{"compound": "Rb4BaGe3O9", "space_group": "No. 5", "method": "r2SCAN meta-GGA", "shortest Ge–O distance [Å]": 1.72, "shortest Ba–O distance [Å]": 2.54, "shortest Rb–O distance [Å]": 2.75}
{"compound": "MoRh6Pd", "space_group": "No. 123", "method": "r2SCAN meta-GGA", "shortest Mo–Rh distance [Å]": 2.67, "Rh–Rh nearest-neighbor distance [Å]": 2.67, "shortest Rh–Pd distance [Å]": 2.71}
{"compound": "SrFeOsO6", "space_group": "No. 149", "method": "r2SCAN+U", "shortest Os–O distance [Å]": 1.88, "shortest Fe–O distance [Å]": 2.00, "shortest Sr–O distance [Å]": 2.54}
{"compound": "La2FeGa2Ge4", "space_group": "I4/mmm", "method": "r2SCAN meta-GGA", "shortest Fe–Ge distance [Å]": 2.56, "shortest Fe–Ga distance [Å]": 2.57, "shortest La–Ge distance [Å]": 3.19}
{"compound": "MgPd2Cu", "space_group": "No. 225", "method": "r2SCAN meta-GGA", "shortest Mg–Pd distance [Å]": 2.64, "shortest Pd–Cu distance [Å]": 2.64}
{"compound": "CaLa6Te8", "space_group": "No. 225", "method": "r2SCAN+rVV10", "shortest Ca–Te distance [Å]": 3.21, "shortest La–Te distance [Å]": 3.22}
{"compound": "CuSnSbO6", "space_group": "P42nm", "method": "r2SCAN meta-GGA", "shortest Sb–O distance [Å]": 1.98, "shortest Cu–O distance [Å]": 1.99, "shortest Sn–O distance [Å]": 2.04}
{"compound": "RaGa2I8", "space_group": "C2/m", "method": "r2SCAN+rVV10", "shortest Ga–I distance [Å]": 2.56, "shortest Ra–I distance [Å]": 3.55}
{"compound": "PbCuTe2O7", "space_group": "No. 57", "method": "r2SCAN+U", "shortest Te–O distance [Å]": 1.86, "shortest Cu–O distance [Å]": 1.94, "shortest Pb–O distance [Å]": 2.56}
{"compound": "Pd9AgBi2", "space_group": "No. 123", "method": "r2SCAN meta-GGA", "shortest Pd–Ag distance [Å]": 2.81, "Pd–Pd nearest-neighbor distance [Å]": 2.81, "shortest Pd–Bi distance [Å]": 2.82}
{"compound": "Ca2AuZn6", "space_group": "No. 164", "method": "r2SCAN meta-GGA", "Zn–Zn nearest-neighbor distance [Å]": 2.57, "shortest Au–Zn distance [Å]": 2.69, "shortest Ca–Zn distance [Å]": 3.08}
{"compound": "TiTa4Nb3", "space_group": "No. 47", "method": "r2SCAN meta-GGA", "shortest Ta–Nb distance [Å]": 2.82, "shortest Ti–Ta distance [Å]": 2.86}
{"compound": "Na2CuCrF7", "space_group": "No. 62", "method": "r2SCAN+U", "shortest Cr–F distance [Å]": 1.90, "shortest Cu–F distance [Å]": 1.90, "shortest Na–F distance [Å]": 2.23}
{"compound": "Cr2TaSe6", "space_group": "No. 12", "method": "r2SCAN+rVV10", "shortest Cr–Se distance [Å]": 2.49, "shortest Ta–Se distance [Å]": 2.55}
{"compound": "Sr3Au3In8", "space_group": "Immm", "method": "r2SCAN meta-GGA", "shortest Au–In distance [Å]": 2.77, "shortest Sr–Au distance [Å]": 3.27, "shortest Sr–In distance [Å]": 3.47}
{"compound": "HfPdAl", "space_group": "No. 189", "method": "r2SCAN meta-GGA", "shortest Pd–Al distance [Å]": 2.55, "shortest Hf–Pd distance [Å]": 2.80}